With PBEsol, we obtain for tetragonal La5Cd2Sn (space group I4/mcm, tetragonal) (constrained to the La5Zn2Sn lattice) a density of states within about 0.4 eV of the Fermi energy of 1.202 states/eV per atom. Calculations on trigonal Ge8SiC7 (space group P3m1, trigonal) with GFN1-xTB (tight binding) (remark: doubtful: it relaxed to a cell whose proportions differ from the given one's by over 8%) yield a density of states within about 0.4 eV of the Fermi energy of 0.250 states/eV per atom. With vdW-DF-cx, we obtain for tetragonal La2Ir4Si4ON (space group P4/mmm, tetragonal) a density of states within about 0.4 eV of the Fermi energy of 0.349 states/eV per atom. With rev-vdW-DF2, we obtain for TaW2ReS8 (space group Cm) (+2% uniaxial strain along [001], other dimensions held) a density of states within about 0.4 eV of the Fermi energy of 0.372 states/eV per atom, a strain energy per atom of 4.357 meV atom⁻¹ and a uniaxial stress (tension positive) of 3.971 GPa.